Computed values

At the r2SCAN ΔSCF level, the nearest metal to an H on metal at an O vacancy holding one H (charge -1; with two electrons trapped on metals) in amorphous InGaZnO4 of low density (4.75 g/cm³) (remark: not checked against measurements; a learned potential made the glass; without the cell's charged background, about 0.2 eV higher per unit of positive charge; some sites may ionize in a larger cell; most sites are probably less stable than at charge +1) shows a Zn 2p BE shift vs. the defect-free film's Zn mean (average of 4 Zn sites) of -0.16 eV, a lower end of the range of Zn 2p binding-energy shifts ΔEb at 4 Zn sites (zero at the Zn mean of the film without defects) of -0.75 eV and a shift in Zn 2p core-electron binding energy (ΔCEBE) from the Zn average of the film without defects, maximum of 4 zinc sites of 0.33 eV.

At the HSE06 ΔSCF on r2SCAN geometries level, a random atom in amorphous In-Ga-Zn oxide (In:Ga:Zn = 5:1:6) (defect-free) (remark: not checked against measurements; a learned potential made the glass) shows a ΔEB(Zn 2p) relative to the Zn average in the defect-free film (mean of the 3 sites coordinated to 5 O) of -0.10 eV.

At the r2SCAN ΔSCF level, a Zn atom (neighbours O at 1.96, 1.97 and 2.08 Å; H at 1.65 Å; nearest metal Zn at 2.87 Å; 1.65 Å from the defect) at interstitial H (charge -1; as H on metal; nearest metals Zn at 1.7 Å, In at 2.0 Å, Zn at 2.4 Å, Zn at 3.1 Å and Ga at 3.3 Å) in amorphous oxide with a metal composition of In:Ga:Zn = 1:1:4 (remark: not checked against measurements; a learned potential made the glass; usually not the lowest form at this charge; without the cell's charged background, about 0.2 eV higher per unit of positive charge) shows a XPS chemical shift ΔEb of the Zn 2p level relative to its mean in the defect-free film of 0.24 eV.

At the HSE06 ΔSCF on r2SCAN geometries level, a Zn atom (neighbours O at 1.94, 1.96, 2.03, 2.18 and 2.48 Å; nearest metal In at 3.03 Å) in amorphous oxide with a metal composition of In:Ga:Zn = 3:1:2 (defect-free, quenched sample 4) (remark: not checked against measurements; a learned potential made the glass) shows a XPS chemical shift ΔEb of the Zn 2p level relative to its mean in the defect-free film of -0.14 eV.

According to r2SCAN ΔSCF, a Zn atom (with a share of the trapped electrons; neighbours O at 1.94 and 2.10 Å; nearest metal Zn at 2.40 Å; 4.4 Å from the defect) at an O vacancy holding one H (charge -1; as H on metal; the missing O was bonded to 2 In and 2 Zn; nearest metals Zn at 1.8 Å, In at 2.0 Å, In at 2.3 Å, Zn at 2.4 Å and Zn at 3.3 Å) in amorphous In-Zn oxide (In:Zn = 1:3) (remark: not checked against measurements; a learned potential made the glass; it may ionize in a larger cell; metals trap two of the electrons, and in HSE06 such forms are almost never as stable as charge +1; without the cell's charged background, about 0.2 eV higher per unit of positive charge) has a XPS chemical shift ΔEb of the Zn 2p level relative to its mean in the defect-free film of 0.23 eV.

At the LAK ΔSCF on r2SCAN geometries level, a Zn atom (neighbours O at 1.85, 1.88 and 1.91 Å; nearest metal Zn at 3.04 Å; 2.62 Å from the defect) at an O vacancy (charge +2; the missing O was bonded to 1 Ga and 3 Zn; nearest metals Ga at 2.1 Å, Zn at 2.4 Å, Zn at 2.4 Å, Zn at 2.6 Å and Zn at 2.9 Å) in amorphous oxide with a metal composition of In:Ga:Zn = 1:3:6 (remark: not checked against measurements; a learned potential made the glass; includes a lasting rearrangement of the glass; without the cell's charged background, about 0.2 eV higher per unit of positive charge) shows a XPS chemical shift ΔEb of the Zn 2p level relative to its mean in the defect-free film of 0.42 eV.

At the HSE06 ΔSCF on r2SCAN geometries level, a Zn atom (neighbours O at 1.87, 1.94, 2.00 and 2.07 Å; nearest metal Zn at 3.02 Å; 2.45 Å from the defect) at interstitial H (charge +1; as a hydroxyl; nearest metals Zn at 2.3 Å, Zn at 2.4 Å, Zn at 2.5 Å, Zn at 2.7 Å and Zn at 3.0 Å) in amorphous GaZnO_x (Ga/Zn = 1/5) (remark: not checked against measurements; a learned potential made the glass; without the cell's charged background, about 0.2 eV higher per unit of positive charge) shows a XPS chemical shift ΔEb of the Zn 2p level relative to its mean in the defect-free film of -0.18 eV.